First-principles data

Crystal  Symmetry  Functional  Remark  Energy difference ΔE with respect to the C2 arrangement having 50% dissimilar-atom pairs [meV atom⁻¹]
monoclinic ordered CuBS0.5Se1.5  Pc  rev-vdW-DF2  doubtful: it includes the strain energy of another functional's geometry  3.944
triclinic ordered HgGeP0.5As1.5  P1  r²SCAN  -  1.353